TM run on rhombohedral MoTa4 [#166], (10-11)-oriented surface, 11.5 Å thick film finished: work function = 3.7 eV